DFT results

When Al4N3P (space group P-43m) (+0.75% biaxial strain in the (001) plane) is calculated with LDA, the calculated band gap is 0.0 eV.
We ran HSE06 on LaZrAs2 (space group R-3m) (remark: without LO-TO splitting) and found that its highest zone-center phonon is 225 cm-1.
When NiB (space group Cmcm) (+4.5% shear strain between [100] and [010]) is calculated with MACE-MPA-0 (machine-learned potential), the energy relative to the unstrained cell is 6.210 meV/atom and the shear stress is 5.548 GPa.
When Ca3SbIBr2 (space group P4/mmm) is calculated with r²SCAN (remark: without LO-TO splitting), the highest zone-center phonon is 231 cm-1.
When Mg2Sc6N (space group Fm-3m) is calculated with PBEsol, the formation energy is -0.5 eV/atom.
When LuVS4 (space group C2/c) is calculated with r²SCAN (remark: without LO-TO splitting), the highest zone-center phonon is 433 cm-1.
When Zr2N2Se (space group P63/mmc) (+1% (0001) biaxial strain) is calculated with HSE06, the lowest optical phonon at the zone centre (negative if imaginary) is 72.05 cm⁻¹.
We ran SCAN on TiAg2In (space group F-43m) and found that its volume is 18 Å³/atom.
We ran HSE06 on Zr3NiO (space group Cmcm) (+1.5% (010) biaxial strain) and found that its calculated band gap is 0.0 eV.
We ran r²SCAN on Ba2Lu2O5 (space group Ima2) and found that its electron effective mass is 0.53 m_e.
When NaCuAl2Se4 (space group I-4) is calculated with PBEsol, the lowest optical phonon at the zone centre (negative if imaginary) is 48.54 cm⁻¹, the mean electronic relative permittivity is 6.488 and the long-wavelength refractive index (mean over directions) is 2.547.
When ZrNbWPd (space group Immm) is calculated with r²SCAN, the longest distance from Pd to its first shell of neighbours is 3.411 Å.
When Cr2MoVN4 (space group P3m1) (+0.8% (0001) biaxial strain) is calculated with r²SCAN, the lattice constant a is 2.782 Å, the lattice constant c is 10.49 Å, the density is 7.250 g/cm³, the mean distance to the nearest neighbour is 2.062 Å, the shortest distance from N to its first shell of neighbours is 2.035 Å and the longest distance from N to its first shell of neighbours is 2.130 Å.
We ran r²SCAN on CaGaAlSe2S2 (space group P21) (-1.6% biaxial strain in the (010) plane) (remark: without LO-TO splitting) and found that its highest zone-center phonon is 451 cm-1.
When Cr3Si-type Nb3Si (under uniaxial strain of +1% in the [110] direction) is calculated with PET-MAD-S 1.6 (machine-learned potential), the energy relative to the unstrained cell is 0.887 meV/atom and the uniaxial stress, positive in tension is 1.681 GPa.
We ran r2SCAN+D3(BJ) on TiVS4 (space group P2/m) and found that its density of states within about 0.4 eV of the Fermi level is 0.381 states/eV per atom, its spin polarisation near the Fermi level is 73.73 % and its largest spin moment on one atom is 1.128 μB.